DFT results

crystal  symmetry  system  method  remark  defect formation enthalpy ΔHf [eV]
NiCo₆Ir  P6̄m2  neutral V_Co (site 1 of 2), 24-site supercell, all Δμ = 0 relative to the elemental phases  HSE06  doubtful: it includes the strain energy of another functional's geometry  0.22
Ag₈MgSr₃  Cm  neutral V_Ag (site 2 of 4), 36-site supercell, all Δμ = 0 relative to the elemental phases  optB88-vdW  doubtful: it includes the strain energy of another functional's geometry  1.08
GeSi13C2  Cm  neutral Si vacancy (site 8 of 10), 32-atom cell, from the pure elements  SCAN  doubtful: it includes the strain energy of another functional's geometry  1.86
SrRaBr₄  R3̄m  neutral Srᵢ, 24-site supercell, all Δμ = 0 relative to the elemental phases  MS0  doubtful: it includes the strain energy of another functional's geometry  2.30
Sn₃ZnAg₄Sr₂  P4̄m2  neutral V_Ag (site 3 of 3), 30-site supercell, all Δμ = 0 relative to the elemental phases  vdW-DF3-opt2  doubtful: it includes the strain energy of another functional's geometry  0.41
Mg₂TeO₅  C2/c  neutral V_Te, 48-site supercell, all Δμ = 0 relative to the elemental phases  PET-OMat-S (machine-learned potential)  -  12.41
FeNaCs₂Br₆  I4/mmm  neutral Naᵢ, 30-site supercell, all Δμ = 0 relative to the elemental phases  HSE06  not the ground state; doubtful: it includes the strain energy of another functional's geometry  -1.67
Na4MgSi2Se6  C2  neutral Se vacancy (site 1 of 3), 26-atom cell, from the pure elements  HSE06  doubtful: it includes the strain energy of another functional's geometry  2.85